Relaxed structures from a DFT study of an adlayer of Al(CH3) on Rh(100)

They can include metastable forms and reference structures, such as a clean host or a free molecule. Learned potentials proposed many of the starting structures, and made any amorphous part.

A slab (Al16C16H48Rh80), relaxed in rev-vdW-DF2 with the first 48 atoms held:
160
Lattice="10.7803 0 0 0 10.7803 0 0 0 27.5" pbc="T T F"
Rh 0 0 6
Rh 2.695 0 6
Rh 5.39 0 6
Rh 8.085 0 6
Rh 0 2.695 6
Rh 2.695 2.695 6
Rh 5.39 2.695 6
Rh 8.085 2.695 6
Rh 0 5.39 6
Rh 2.695 5.39 6
Rh 5.39 5.39 6
Rh 8.085 5.39 6
Rh 0 8.085 6
Rh 2.695 8.085 6
Rh 5.39 8.085 6
Rh 8.085 8.085 6
Rh 1.347 1.347 7.906
Rh 4.043 1.347 7.906
Rh 6.738 1.347 7.906
Rh 9.433 1.347 7.906
Rh 1.347 4.043 7.906
Rh 4.043 4.043 7.906
Rh 6.738 4.043 7.906
Rh 9.433 4.043 7.906
Rh 1.347 6.738 7.906
Rh 4.043 6.738 7.906
Rh 6.738 6.738 7.906
Rh 9.433 6.738 7.906
Rh 1.347 9.433 7.906
Rh 4.043 9.433 7.906
Rh 6.738 9.433 7.906
Rh 9.433 9.433 7.906
Rh 0 0 9.811
Rh 2.695 0 9.811
Rh 5.39 0 9.811
Rh 8.085 0 9.811
Rh 0 2.695 9.811
Rh 2.695 2.695 9.811
Rh 5.39 2.695 9.811
Rh 8.085 2.695 9.811
Rh 0 5.39 9.811
Rh 2.695 5.39 9.811
Rh 5.39 5.39 9.811
Rh 8.085 5.39 9.811
Rh 0 8.085 9.811
Rh 2.695 8.085 9.811
Rh 5.39 8.085 9.811
Rh 8.085 8.085 9.811
Rh 1.347 1.347 11.693
Rh 4.05 1.359 11.686
Rh 6.737 1.351 11.699
Rh 9.425 1.359 11.686
Rh 1.347 4.039 11.734
Rh 4.056 4.043 11.737
Rh 9.419 4.043 11.737
Rh 1.347 6.737 11.693
Rh 4.05 6.749 11.686
Rh 6.737 6.741 11.699
Rh 9.425 6.749 11.686
Rh 1.347 9.429 11.734
Rh 4.056 9.433 11.737
Rh 9.419 9.434 11.737
Rh 6.737 4.031 11.753
Rh 6.737 9.422 11.753
Rh 5.386 0.049 13.634
Rh 8.088 0.049 13.634
Rh 5.387 5.439 13.633
Rh 8.088 5.439 13.634
Rh 2.705 0.043 13.654
Rh 10.77 0.044 13.654
Rh 2.717 2.646 13.655
Rh 10.757 2.646 13.655
Rh 2.704 5.434 13.653
Rh 10.77 5.434 13.654
Rh 2.717 8.037 13.655
Rh 10.757 8.036 13.655
Rh 5.391 2.614 13.75
Rh 8.084 2.614 13.752
Rh 5.391 8.004 13.752
Rh 8.084 8.004 13.75
Al 1.347 3.983 15.115
Al 6.737 4.091 15.105
Al 1.347 9.373 15.116
Al 6.738 9.481 15.105
Al 4.037 4.056 15.161
Al 9.438 4.056 15.163
Al 4.037 9.446 15.164
Al 9.438 9.446 15.161
Al 1.347 1.349 15.375
Al 1.347 6.74 15.376
Al 4.01 1.305 15.559
Al 9.464 1.305 15.56
Al 4.01 6.695 15.559
Al 9.464 6.696 15.559
Al 6.737 1.518 15.72
Al 6.737 6.909 15.72
H 5.843 0.086 16.906
H 7.63 0.086 16.907
C 1.346 4.643 16.904
C 6.737 4.849 16.864
H 0.469 5.278 16.92
H 2.223 5.279 16.919
H 5.843 5.477 16.906
H 7.63 5.476 16.906
C 1.346 10.033 16.905
C 6.736 10.239 16.864
H 0.469 10.669 16.92
H 2.222 10.669 16.921
H 4.729 2.884 17.07
H 8.746 2.884 17.073
C 4.177 3.813 17.073
C 9.297 3.814 17.076
H 4.726 8.274 17.073
H 8.743 8.274 17.071
C 4.176 9.204 17.076
C 9.296 9.203 17.073
C 1.346 1.946 17.318
C 1.347 7.337 17.318
H 0.481 2.553 17.506
H 2.21 2.552 17.509
H 0.481 7.941 17.509
H 2.21 7.944 17.508
H 3.234 3.653 17.578
H 10.239 3.656 17.582
H 3.233 9.046 17.581
H 10.238 9.043 17.579
C 3.957 1.049 17.707
C 9.516 1.048 17.708
H 4.751 4.45 17.719
H 8.721 4.45 17.72
C 3.957 6.438 17.707
C 9.516 6.439 17.708
H 4.752 9.84 17.722
H 8.722 9.841 17.718
C 6.737 2.097 17.819
H 6.736 4.318 17.815
C 6.736 7.487 17.819
H 6.736 9.708 17.815
H 1.347 4.128 17.863
H 1.345 9.518 17.864
H 1.345 1.145 18.05
H 3.252 0.3 18.054
H 10.22 0.298 18.054
H 4.92 0.764 18.125
H 8.553 0.764 18.126
H 3.253 5.687 18.052
H 10.221 5.69 18.055
H 4.92 6.154 18.125
H 8.553 6.154 18.125
H 1.349 6.534 18.05
H 3.699 1.963 18.232
H 9.776 1.962 18.233
H 5.87 2.654 18.165
H 7.603 2.655 18.166
H 3.695 7.351 18.231
H 9.773 7.353 18.232
H 5.87 8.044 18.166
H 7.602 8.044 18.167
H 6.737 1.167 18.397
H 6.736 6.557 18.398

A slab (Al16C16H48Rh80), relaxed in rev-vdW-DF2 with the first 48 atoms held:
160
Lattice="10.7803 0 0 0 10.7803 0 0 0 27.5" pbc="T T F"
Rh 0 0 6
Rh 2.695 0 6
Rh 5.39 0 6
Rh 8.085 0 6
Rh 0 2.695 6
Rh 2.695 2.695 6
Rh 5.39 2.695 6
Rh 8.085 2.695 6
Rh 0 5.39 6
Rh 2.695 5.39 6
Rh 5.39 5.39 6
Rh 8.085 5.39 6
Rh 0 8.085 6
Rh 2.695 8.085 6
Rh 5.39 8.085 6
Rh 8.085 8.085 6
Rh 1.347 1.347 7.906
Rh 4.043 1.347 7.906
Rh 6.738 1.347 7.906
Rh 9.433 1.347 7.906
Rh 1.347 4.043 7.906
Rh 4.043 4.043 7.906
Rh 6.738 4.043 7.906
Rh 9.433 4.043 7.906
Rh 1.347 6.738 7.906
Rh 4.043 6.738 7.906
Rh 6.738 6.738 7.906
Rh 9.433 6.738 7.906
Rh 1.347 9.433 7.906
Rh 4.043 9.433 7.906
Rh 6.738 9.433 7.906
Rh 9.433 9.433 7.906
Rh 0 0 9.811
Rh 2.695 0 9.811
Rh 5.39 0 9.811
Rh 8.085 0 9.811
Rh 0 2.695 9.811
Rh 2.695 2.695 9.811
Rh 5.39 2.695 9.811
Rh 8.085 2.695 9.811
Rh 0 5.39 9.811
Rh 2.695 5.39 9.811
Rh 5.39 5.39 9.811
Rh 8.085 5.39 9.811
Rh 0 8.085 9.811
Rh 2.695 8.085 9.811
Rh 5.39 8.085 9.811
Rh 8.085 8.085 9.811
Rh 1.392 1.35 11.742
Rh 4.055 1.365 11.744
Rh 6.681 1.363 11.728
Rh 9.451 1.377 11.695
Rh 1.364 4.026 11.732
Rh 6.688 4.018 11.675
Rh 9.448 4.05 11.695
Rh 1.392 6.74 11.742
Rh 4.055 6.756 11.744
Rh 6.681 6.753 11.728
Rh 9.451 6.767 11.695
Rh 1.364 9.416 11.732
Rh 6.688 9.408 11.675
Rh 9.448 9.44 11.695
Rh 4.037 4.013 11.756
Rh 4.037 9.404 11.756
Rh 8.047 0.019 13.488
Rh 8.081 2.754 13.529
Rh 8.047 5.409 13.488
Rh 8.081 8.144 13.529
Rh 5.377 5.3 13.582
Rh 2.709 5.358 13.645
Rh 2.709 10.748 13.645
Rh 5.377 10.69 13.582
Rh 0.013 0.039 13.68
Rh 0.04 2.688 13.693
Rh 0.013 5.429 13.681
Rh 0.04 8.078 13.693
Rh 2.823 2.665 13.846
Rh 2.823 8.055 13.846
Rh 5.614 2.581 14.328
Rh 5.615 7.971 14.328
Al 9.182 1.352 15.075
Al 9.182 6.742 15.075
Al 1.377 4.063 15.235
Al 9.439 4.058 15.171
Al 9.439 9.448 15.171
Al 1.376 9.453 15.235
Al 4.081 1.07 15.295
Al 6.796 4.445 15.294
Al 4.081 6.46 15.295
Al 6.796 9.835 15.294
Al 1.251 1.364 15.46
Al 1.251 6.754 15.46
Al 4.093 3.771 15.863
Al 4.093 9.161 15.862
Al 6.72 1.624 16.611
Al 6.721 7.014 16.611
H 9.851 1.691 16.869
H 9.851 7.081 16.869
C 8.762 1.572 17.019
C 8.763 6.962 17.019
C 3.886 1.179 17.224
H 3.267 2.069 17.232
H 6.579 3.907 17.243
C 1.634 4.132 17.174
C 9.496 4.205 17.15
C 6.598 5.014 17.235
C 3.887 6.569 17.223
H 3.267 7.459 17.232
H 6.578 9.298 17.242
C 1.634 9.523 17.174
C 9.496 9.595 17.15
C 6.597 10.405 17.235
H 2.312 4.922 17.447
H 10.025 5.117 17.364
H 2.312 10.312 17.447
H 10.024 10.507 17.364
C 0.897 1.423 17.522
H 2.091 3.206 17.475
H 10.112 3.409 17.54
C 0.897 6.813 17.522
H 2.091 8.596 17.474
H 10.112 8.8 17.54
H 8.558 2.485 17.556
H 5.601 5.222 17.599
H 8.558 7.875 17.556
H 5.6 10.613 17.598
H 8.723 0.768 17.735
H 8.579 4.196 17.729
H 8.723 6.158 17.735
H 8.579 9.586 17.728
H 3.346 0.459 17.812
H 4.761 1.451 17.807
H 0.777 4.244 17.82
H 3.347 5.849 17.812
H 4.762 6.841 17.806
H 0.777 9.635 17.82
H 0.34 0.582 17.924
H 0.381 2.313 17.873
H 0.34 5.972 17.925
H 0.381 7.704 17.874
C 4.255 3.771 18.012
C 4.255 9.161 18.01
H 1.821 1.417 18.1
H 7.283 5.211 18.053
H 1.821 6.806 18.1
H 7.282 10.601 18.052
H 5.161 3.238 18.258
H 5.161 8.628 18.256
H 3.452 3.25 18.536
H 4.337 4.725 18.536
H 3.451 8.64 18.535
H 4.337 10.115 18.535
C 6.684 2.033 18.73
C 6.684 7.424 18.729
H 7.485 1.394 19.132
H 6.943 3.054 19.054
H 7.485 6.784 19.132
H 6.943 8.445 19.053
H 5.775 1.753 19.285
H 5.775 7.144 19.284

A slab (Al16C16H48Rh80), relaxed in rev-vdW-DF2 with the first 48 atoms held:
160
Lattice="10.7803 0 0 0 10.7803 0 0 0 27.5" pbc="T T F"
Rh 0 0 6
Rh 2.695 0 6
Rh 5.39 0 6
Rh 8.085 0 6
Rh 0 2.695 6
Rh 2.695 2.695 6
Rh 5.39 2.695 6
Rh 8.085 2.695 6
Rh 0 5.39 6
Rh 2.695 5.39 6
Rh 5.39 5.39 6
Rh 8.085 5.39 6
Rh 0 8.085 6
Rh 2.695 8.085 6
Rh 5.39 8.085 6
Rh 8.085 8.085 6
Rh 1.347 1.347 7.906
Rh 4.043 1.347 7.906
Rh 6.738 1.347 7.906
Rh 9.433 1.347 7.906
Rh 1.347 4.043 7.906
Rh 4.043 4.043 7.906
Rh 6.738 4.043 7.906
Rh 9.433 4.043 7.906
Rh 1.347 6.738 7.906
Rh 4.043 6.738 7.906
Rh 6.738 6.738 7.906
Rh 9.433 6.738 7.906
Rh 1.347 9.433 7.906
Rh 4.043 9.433 7.906
Rh 6.738 9.433 7.906
Rh 9.433 9.433 7.906
Rh 0 0 9.811
Rh 2.695 0 9.811
Rh 5.39 0 9.811
Rh 8.085 0 9.811
Rh 0 2.695 9.811
Rh 2.695 2.695 9.811
Rh 5.39 2.695 9.811
Rh 8.085 2.695 9.811
Rh 0 5.39 9.811
Rh 2.695 5.39 9.811
Rh 5.39 5.39 9.811
Rh 8.085 5.39 9.811
Rh 0 8.085 9.811
Rh 2.695 8.085 9.811
Rh 5.39 8.085 9.811
Rh 8.085 8.085 9.811
Rh 1.354 1.356 11.689
Rh 4.05 1.363 11.681
Rh 6.731 1.356 11.691
Rh 9.429 1.363 11.678
Rh 1.341 6.729 11.686
Rh 4.028 6.731 11.687
Rh 6.747 6.721 11.671
Rh 9.446 6.733 11.692
Rh 1.349 9.421 11.742
Rh 4.039 9.439 11.733
Rh 6.742 9.434 11.73
Rh 9.439 9.436 11.738
Rh 1.349 4.043 11.761
Rh 4.03 4.04 11.758
Rh 6.728 4.044 11.754
Rh 9.439 4.037 11.757
Rh 0.007 0.077 13.627
Rh 2.707 0.079 13.636
Rh 8.082 0.068 13.644
Rh 5.398 8.018 13.584
Rh 8.103 8.018 13.639
Rh 5.41 0.089 13.686
Rh 0.003 2.619 13.702
Rh 2.693 2.634 13.71
Rh 8.077 2.632 13.698
Rh 5.368 2.663 13.698
Rh 0.014 5.433 13.704
Rh 2.672 5.425 13.675
Rh 8.084 5.444 13.673
Rh 5.366 5.467 13.685
Rh 0 8 13.71
Rh 2.7 7.969 13.71
Al 4.081 9.393 14.989
Al 1.372 9.484 15.005
Al 6.729 4.037 15.127
Al 9.428 4.056 15.126
Al 6.747 9.39 15.058
Al 9.442 9.472 15.062
Al 1.343 3.951 15.186
Al 4.033 4.147 15.18
Al 6.718 6.759 15.424
Al 4.029 1.336 15.5
Al 9.425 1.315 15.52
Al 6.719 1.426 15.62
Al 9.41 6.672 15.607
Al 1.342 6.76 15.591
Al 1.34 1.156 15.889
Al 4.062 6.963 15.919
H 1.244 8.9 16.81
H 3.744 9.976 16.764
H 8.469 8.403 16.88
C 3.979 8.898 16.891
C 9.367 9.012 16.907
C 6.719 9.898 16.89
C 1.271 10.011 16.906
H 5.838 10.524 16.95
H 7.591 10.55 16.877
C 3.954 3.642 17.027
C 9.438 3.652 16.996
C 6.688 4.452 16.997
C 1.336 4.551 17.009
H 10.211 8.341 16.995
H 3.096 2.983 17.081
H 10.304 3.003 17.073
H 4.865 3.067 17.145
H 8.535 3.063 17.102
H 5.783 5.036 17.109
H 0.427 5.138 17.093
H 7.549 5.105 17.065
H 2.207 5.199 17.086
H 0.303 10.184 17.344
H 3.074 8.56 17.368
C 6.648 7.191 17.464
C 4.002 0.865 17.609
C 9.39 0.936 17.623
H 4.773 8.941 17.624
C 6.686 1.755 17.747
C 9.354 6.36 17.744
H 5.797 7.79 17.733
H 2.032 10.118 17.664
C 1.277 7.289 17.769
H 7.515 7.741 17.804
H 6.789 9.367 17.835
H 9.313 9.56 17.841
C 1.309 1.782 17.93
H 6.747 3.799 17.855
H 1.368 3.921 17.893
H 3.887 4.298 17.885
H 9.478 4.303 17.857
H 4.812 0.247 17.985
H 3.097 0.386 17.964
H 8.529 0.366 17.95
H 10.252 0.408 18.008
C 4.011 6.379 17.967
H 5.825 2.307 18.111
H 7.559 2.289 18.11
H 8.5 5.781 18.085
H 10.232 5.858 18.14
H 6.614 6.312 18.094
H 0.415 7.853 18.123
H 4.054 1.785 18.181
H 9.362 1.853 18.201
H 0.448 2.368 18.24
H 2.129 7.809 18.206
H 6.678 0.814 18.298
H 2.191 2.319 18.272
H 4.852 5.768 18.283
H 3.109 5.877 18.311
H 1.241 6.343 18.307
H 9.296 7.302 18.288
H 1.269 0.869 18.536
H 4.08 7.3 18.558

A slab (Rh80), relaxed in rev-vdW-DF2 with the first 48 atoms held:
80
Lattice="10.7803 0 0 0 10.7803 0 0 0 27.5" pbc="T T F"
Rh 0 0 6
Rh 2.695 0 6
Rh 5.39 0 6
Rh 8.085 0 6
Rh 0 2.695 6
Rh 2.695 2.695 6
Rh 5.39 2.695 6
Rh 8.085 2.695 6
Rh 0 5.39 6
Rh 2.695 5.39 6
Rh 5.39 5.39 6
Rh 8.085 5.39 6
Rh 0 8.085 6
Rh 2.695 8.085 6
Rh 5.39 8.085 6
Rh 8.085 8.085 6
Rh 1.347 1.347 7.906
Rh 4.043 1.347 7.906
Rh 6.738 1.347 7.906
Rh 9.433 1.347 7.906
Rh 1.347 4.043 7.906
Rh 4.043 4.043 7.906
Rh 6.738 4.043 7.906
Rh 9.433 4.043 7.906
Rh 1.347 6.738 7.906
Rh 4.043 6.738 7.906
Rh 6.738 6.738 7.906
Rh 9.433 6.738 7.906
Rh 1.347 9.433 7.906
Rh 4.043 9.433 7.906
Rh 6.738 9.433 7.906
Rh 9.433 9.433 7.906
Rh 0 0 9.811
Rh 2.695 0 9.811
Rh 5.39 0 9.811
Rh 8.085 0 9.811
Rh 0 2.695 9.811
Rh 2.695 2.695 9.811
Rh 5.39 2.695 9.811
Rh 8.085 2.695 9.811
Rh 0 5.39 9.811
Rh 2.695 5.39 9.811
Rh 5.39 5.39 9.811
Rh 8.085 5.39 9.811
Rh 0 8.085 9.811
Rh 2.695 8.085 9.811
Rh 5.39 8.085 9.811
Rh 8.085 8.085 9.811
Rh 1.348 1.347 11.734
Rh 4.043 1.348 11.733
Rh 6.737 1.347 11.734
Rh 9.433 1.348 11.734
Rh 1.347 4.043 11.734
Rh 4.043 4.043 11.734
Rh 6.738 4.043 11.734
Rh 9.433 4.043 11.734
Rh 1.348 6.738 11.734
Rh 4.043 6.737 11.733
Rh 6.737 6.738 11.734
Rh 9.433 6.738 11.734
Rh 1.347 9.433 11.733
Rh 4.043 9.433 11.733
Rh 6.738 9.433 11.733
Rh 9.433 9.433 11.734
Rh 0 0 13.556
Rh 2.695 0 13.556
Rh 5.39 0 13.556
Rh 8.085 0 13.556
Rh 0 2.695 13.556
Rh 2.695 2.695 13.556
Rh 5.39 2.695 13.556
Rh 8.085 2.695 13.556
Rh 0 5.39 13.556
Rh 2.695 5.39 13.556
Rh 5.39 5.39 13.556
Rh 8.085 5.39 13.556
Rh 0 8.085 13.556
Rh 2.695 8.085 13.555
Rh 5.39 8.085 13.556
Rh 8.085 8.085 13.556
